formula & system & functional & remark & result \\
\hline
tetragonal (P42/nmc) HfO$_{2}$ doped with Sc on 6.25% of the cation sites, with compensating vacancies on 1.56% and uncompensated vacancies on 3.12% of the O sites & relaxed lattice parameters and positions (zero stress), one Hf$_{30}$Sc$_{2}$O$_{61}$ SQS, no configurational averaging & r2SCAN+rVV10 & the tetragonal cell is distorted, and is tetragonal only on average & ECN of Sc 5.6; mean bond length around Sc 2.172 Å; ECN of Hf 6.5; mean bond length around Hf 2.131 Å; ECN of O 3.4; mean bond length around O 2.134 Å \\
centrosymmetric orthorhombic (Pbcn) Hf$_{0.5}$Zr$_{0.5}$O$_{2}$ with Sc dopants on 6.25% of the metal sites and dopant-compensating vacancies on 1.56% of the O sites & epitaxially strained to the (001) plane of the polar phase at -3% biaxial strain, in its own lowest-energy orientation, single Hf$_{15}$Zr$_{15}$Sc$_{2}$O$_{63}$ SQS & r2SCAN+rVV10 & - & ECN of Sc 5.4; mean bond length around Sc 2.061 Å; ECN of Hf 5.7; mean bond length around Hf 2.060 Å; ECN of Zr 5.7; mean bond length around Zr 2.081 Å \\
non-polar orthorhombic (Pbcn) HfO2 with Sc on 6.25% of the cation sites, compensating vacancies on 1.56% of the O sites and uncompensated vacancies on 1.56% of the O sites & relaxed lattice parameters and positions (zero stress), one Hf$_{30}$Sc$_{2}$O$_{62}$ SQS, no configurational averaging & r2SCAN+rVV10 & - & ECN of Sc 5.4; mean bond length around Sc 2.080 Å; ECN of Hf 5.7; mean bond length around Hf 2.077 Å; ECN of O 2.9; mean bond length around O 2.078 Å \\
polar orthorhombic ZrO$_{2}$ (space group Pca2_1) with 6.25% of the cations replaced by Sc and 3.12% of the anions replaced by F & relaxed lattice parameters and positions (zero stress), one Zr$_{30}$Sc$_{2}$O$_{62}$F$_{2}$ SQS, no configurational averaging & r2SCAN+rVV10 & - & ECN of Sc 6.9; mean bond length around Sc 2.150 Å; ECN of Zr 6.7; mean bond length around Zr 2.145 Å; ECN of O 3.4; mean bond length around O 2.142 Å \\
scandium-doped ZrO$_{2}$, monoclinic P21/c polymorph, 6.25% cation-site substitution, 1.56% of O sites vacant as compensation & epitaxially strained to the (111) plane of the polar phase at +2% biaxial strain, in its own lowest-energy orientation, single Zr$_{30}$Sc$_{2}$O$_{63}$ SQS & r2SCAN+rVV10 & - & ECN of Sc 6.2; mean bond length around Sc 2.130 Å; ECN of Zr 6.6; mean bond length around Zr 2.138 Å; ECN of O 3.4; mean bond length around O 2.135 Å \\
Sc,Nb co-doped antipolar orthorhombic Pbca ZrO$_{2}$ with 6.25% Sc and 6.25% Nb on the cation sites & relaxed lattice parameters and positions (zero stress), one Zr$_{28}$Sc$_{2}$Nb$_{2}$O$_{64}$ SQS, no configurational averaging & r2SCAN+rVV10 & - & ECN of Sc 6.8; mean bond length around Sc 2.167 Å; ECN of Zr 6.8; mean bond length around Zr 2.147 Å; ECN of Nb 6.7; mean bond length around Nb 2.052 Å \\
monoclinic (P21/c) Hf$_{0.5}$Zr$_{0.5}$O$_{2}$ with La on 6.25% and Sc on 6.25% of cation sites and compensating vacancies on 3.12% of O sites & relaxed lattice parameters and positions (zero stress), one Hf$_{14}$Zr$_{14}$La$_{2}$Sc$_{2}$O$_{62}$ SQS, no configurational averaging & r2SCAN+rVV10 & - & ECN of Sc 5.7; mean bond length around Sc 2.113 Å; ECN of O 3.3; mean bond length around O 2.136 Å \\
t-Hf$_{0.75}$Zr$_{0.25}$O$_{2}$:Sc (P42/nmc) with 6.25% Sc on the cation sublattice and 1.56% charge-compensating V_O on the O sublattice & relaxed lattice parameters and positions (zero stress), one Hf$_{23}$Zr$_{7}$Sc$_{2}$O$_{63}$ SQS, no configurational averaging & r2SCAN+rVV10 & - & ECN of Sc 6.3; mean bond length around Sc 2.146 Å; ECN of Hf 6.7; mean bond length around Hf 2.139 Å; ECN of Zr 6.8; mean bond length around Zr 2.163 Å \\